DFT results

Formula & Space group & Functional & Lowest optical phonon at the zone centre (negative if imaginary) [cm⁻¹] \\
\hline
Bi4 P2 Se3 & P-3m1 & PET-MAD-S 1.6+D3(BJ) (machine-learned potential) & 20.89 \\